Simulation summary

DD-r²SCANH gives pyrochlore-type In₂Si₂O₇ a theoretical largest energy gap near the Fermi level of 5.029 eV and a theoretical E_LUMO − E_HOMO of 5.029 eV.
MGGAC gives MgCd₂HgSe₄ (Pmm2, #25) a theoretical largest energy gap near the Fermi level of 1.677 eV and a theoretical E_LUMO − E_HOMO of 1.677 eV.